Simulation summary

We ran GGA-PBEsol on In6AlGaSb8 [Amm2] and found that its energy of mixing from In3GaSb4 and In3AlSb4 in the I-42m structure is 0.046 meV/atom.